- wurtzite AlN (P63mc, hexagonal), interstitial N, q = -3, point group Cs: RPBE at r2SCAN's lattice minimum N-Al bond distance at the defect site 1.792 Å